First-principles data

substitutional Au on the Hf site in amorphous Hf₄₁Si₁₁N₄₈ (mean value over the sites sampled) was studied in r2SCAN meta-GGA (remark: not checked against measurements; a learned potential made the glass; some hops differ from the host atom's; sites were chosen for an easy hop of the host's atom), where its dopant–vacancy pair binding energy, adjacent Hf vacancy, positive if attractive equals -0.54 eV. Within PBEsol on r²SCAN geometries, substitutional Re on the Hf site in amorphous Hf₄₁Si₁₁N₄₈ (mean value over the sites sampled) (remark: not checked against measurements; a learned potential made the glass; some hops don't start from their lowest state; sites were chosen for an easy hop of the host's atom) is found to have a dopant–vacancy pair binding energy, adjacent Hf vacancy, positive if attractive of -0.49 eV.